Simulation summary

According to harmonic transition-state theory on optB88-vdW//rev-vdW-DF2, SiH3N(CH3)2(a) → N(CH3)2(a) + SiH3(a) at the Si-terminated Mo5Si3(110) surface (remark: the same calculation in rev-vdW-DF2 missed its lab check on barriers; further bonds break past the saddle) has a log₁₀ of the forward rate constant k_f (s⁻¹) at 200 °C of 6.3, a log₁₀ of the forward rate constant k_f (s⁻¹) at 300 °C of 7.2, a log₁₀ of the forward rate constant k_f (s⁻¹) at 400 °C of 7.9, a common logarithm of the rate constant of the back reaction in s⁻¹ per site, at 300 °C and unit coverages of 0.0 and a reactive sticking coefficient at 300 °C (log10) of 0.0.
At the optB88-vdW//rev-vdW-DF2 level, the SiH2N(CH3)2/Mo(111) adsorption system (remark: the same calculation in rev-vdW-DF2 missed its lab check) shows a formation energy (gas-phase reference states: CH4, NH3, SiH4, H2) of -1.51 eV.
According to ωB97M-V//ωB97X-D3(BJ), gaseous Zn(acac)⁺ (cation of: (acetylacetonato)zinc) has a ground-state 2S + 1 value of 1.
According to optB88-vdW//rev-vdW-DF2, CH3C(C)C(CH)O(a) → CH3C(C)CO(a) + CH(a) on the ruthenium (0001) surface (remark: not checked against measurements) has a surface reaction energy ΔE, each adsorbate in its own cell of -0.59 eV.